hexagonal K3Bi(0001) grown on vacancy-ordered double perovskite Cs2ZrCl6(111), fit 2
functional: r²SCAN+rVV10 with HSE06 band edges
Ev(film) - Ev(substrate): 4.39 eV
Ec(film) - Ec(substrate): -0.359 eV

P63/mmc Mg(10-10) on Pbca HfO2(011), fit 4
functional: r²SCAN+rVV10
remark: this method failed a lab check: work of separation
interface separation energy: 1.25 J/m^2

P21/m ZrTe3(001) on Pnma TiSi(001)
functional: r²SCAN+rVV10
interface separation energy: 0.974 J/m^2
shortest interatomic distance across the interface: 2.79 Å
work function difference (film minus the substrate): 0.975 eV

P63/mmc Mg(0001) on P4/mmm MnIr(101)
functional: r²SCAN+rVV10
interface separation energy: 2.79 J/m^2
shortest interatomic distance across the interface: 2.55 Å
work function difference (film minus the substrate): -1.14 eV

hexagonal NiSb(0001)/rhombohedral TlErS2(0001)
functional: r²SCAN+rVV10 with HSE06 band edges
remark: this method failed a lab check: a barrier's change between two metals on one substrate; 4f levels left out
ΦBn: 0.336 eV
ΦBp: 1.48 eV

film of hexagonal Ti(0001) on rhombohedral Bi(0001)
functional: r²SCAN+rVV10
interface separation energy: 1.81 J/m^2
shortest interatomic distance across the interface: 2.68 Å
work function difference (film minus the substrate): 0.522 eV

rhombohedral NaLuS2(10-14) grown on trigonal Si3N4(10-10)
functional: r²SCAN+rVV10 with HSE06 band edges
Ev(film) - Ev(substrate): 0.786 eV
Ec(film) - Ec(substrate): -2.11 eV

Ca4N2S (Cmcm)
functional: HSE
calculated Eg: 1.92 eV

film of monoclinic ScNbO4(010) on orthorhombic MgSiN2(010)
functional: r²SCAN+rVV10
interface separation energy: 2.82 J/m^2
shortest interatomic distance across the interface: 1.68 Å
dipole potential step across the interface: 1.07 eV

Al0.875In0.125P–GaP heterointerface, coherently strained to (001)-oriented GaP
functional: HSE06 with spin–orbit coupling
Ec(second layer) - Ec(first layer): 0.541 eV
Ev(first layer) - Ev(second layer): -0.416 eV
calculated band gap of the first layer: 2.09 eV
calculated band gap of the second layer: 2.22 eV

film of cubic RbCl(110) on cubic CdTe(110), fit 2
functional: r²SCAN+rVV10
interface separation energy: 0.462 J/m^2
shortest interatomic distance across the interface: 2.69 Å
dipole potential step across the interface: -1.58 eV

CdPo (F-43m)
functional: r²SCAN+rVV10
modulus of elasticity in shear: 11 GPa
Young's modulus E: 30 GPa

In0.4375Al0.5625As/Al0.75Ga0.25As0.4375Sb0.5625 on InAs0.375P0.625(001)
functional: HSE06 with spin–orbit coupling
Ec(second layer) - Ec(first layer): 0.456 eV
Ev(first layer) - Ev(second layer): -0.354 eV
calculated band gap of the first layer: 1.38 eV
calculated band gap of the second layer: 1.48 eV

film of trigonal Sb2Te(0001) on pyrochlore-type La2Zr2O7(110)
functional: r²SCAN+rVV10
shortest interatomic distance across the interface: 3.17 Å
dipole potential step across the interface: 0.159 eV

film of face-centered cubic Au(111) on zircon-type YVO4(110)
functional: r²SCAN+rVV10
shortest interatomic distance across the interface: 2.48 Å
dipole potential step across the interface: 0.320 eV

trigonal Te(10-10) grown on CrVO4-type InVO4(011), fit 2
functional: r²SCAN+rVV10 with HSE06 band edges
Ev(film) - Ev(substrate): 2.96 eV
Ec(film) - Ec(substrate): -1.28 eV

a-Hf0.7Ca0.3O1.7 on 4H-SiC
functional: r²SCAN with hybrid band edges
remark: a learned potential made the glass; this method failed a lab check: barrier for electrons
conduction band offset (barrier for electrons): 0.798 eV

antifluorite K2Te(111) grown on cubic BaSnO3(100)
functional: r²SCAN+rVV10 with HSE06 band edges
Ev(film) - Ev(substrate): 1.27 eV
Ec(film) - Ec(substrate): 1.46 eV

ordered Ba0.125Sr0.875TiO3 (Pm-3m)
functional: r²SCAN
bulk modulus: 188 GPa

ordered In0.5Ga0.5AlO3 (C2/c)
functional: HSE
calculated Eg^dir: 3.54 eV

film of orthorhombic ZnAs(100) on monoclinic TaON(100)
functional: r²SCAN+rVV10
interface separation energy: 1.03 J/m^2
shortest interatomic distance across the interface: 2.02 Å
dipole potential step across the interface: -0.0876 eV

film of orthorhombic SrHfO3(010) on orthorhombic YCuS2(100)
functional: r²SCAN+rVV10
interface separation energy: 1.18 J/m^2
shortest interatomic distance across the interface: 2.30 Å
dipole potential step across the interface: -1.92 eV

film of cubic LaMg2(111) on monoclinic Pt6Si5(001)
functional: r²SCAN+rVV10
interface separation energy: 3.47 J/m^2
shortest interatomic distance across the interface: 2.66 Å
work function difference (film minus the substrate): -2.09 eV

Pnnm PtGe2(010) on F-43m GaP(110)
functional: r²SCAN+rVV10
remark: this method failed a lab check: work of separation
interface separation energy: 1.33 J/m^2